DFT results

With r2SCAN, we obtain for an O atom (bonded to 3 Ga; 3.00 Å from the defect) at an O vacancy holding two H (charge 0; as two H on metals; the missing O was bonded to 1 In and 2 Ga; nearest metals Ga at 2.0 Å, Ga at 2.0 Å, In at 2.4 Å, Zn at 2.9 Å and Zn at 3.0 Å) in amorphous InGaZnO4 (remark: not checked against measurements; a learned potential made the glass; with the core hole its sign may differ) an initial-state O 1s binding-energy shift (relative to its element's mean in the defect-free film) of 0.16 eV and an initial-state O 1s binding-energy shift (relative to the same atom without the defect) of 0.08 eV.